crystal; space group; case; method; remark; substitution energy E_sub [eV]
WAlO4; C2/m; Se atom occupying a W lattice site, 1 in 6; r2SCAN+D3(BJ)-ATM; doubtful: it includes the strain energy of another functional's geometry; 6.0
ordered Sn0.125Ge0.75Si0.125; I-4; As atom occupying a Ge lattice site (site 2 of 3), 1 in 24; DFT (LDA); doubtful: it includes the strain energy of another functional's geometry; 0.4
Sc2AlSi2; C2/m; Sb atom occupying a Si lattice site, 1 in 12; MS-B86bl; doubtful: it includes the strain energy of another functional's geometry; 0.6
Ti3C2Si; P63/mmc; Pd substituting for Si, 1 in 8; DFT-PBEsol; -; 1.0
L12 FePt3; Pm-3m; Rh atom occupying a Fe lattice site, 1 in 8; r2SCAN+rVV10; "not the ground state; doubtful: it includes the strain energy of another functional's geometry"; 1.0
GaBP2; Pmc21; Hg atom occupying a Ga lattice site, 1 in 8; r2SCAN+SOC; -; 1.8
La3Co2Ge4; C2/m; Bi atom occupying a Ge lattice site (3-fold site), 1 in 12; r2SCAN+SOC; doubtful: it includes the strain energy of another functional's geometry; 0.9
Cs7Fe4F15; P21/c; Al atom occupying a Fe lattice site (site 1 of 2), 1 in 8; DFT-PBEsol; -; -4.2
Au7Al5; C2/m; Ag atom occupying an Au lattice site (next to 4 Al and 9 Au), 1 in 21; DFT (r2SCAN); -; 0.1
AlB2-type ScB2; -; Sn atom occupying a Sc lattice site, 1 in 8; r2SCAN+SOC; -; 4.9
NbW3Se7Te; P3m1; I substituting for Se (site 4 of 7), 1 in 21; optB86b-vdW; doubtful: it includes the strain energy of another functional's geometry; 0.0
Ge3Si5; P-4m2; Sn substituting for Si (next to 2 Ge and 2 Si), 1 in 20; DFT-PBEsol; -; 0.4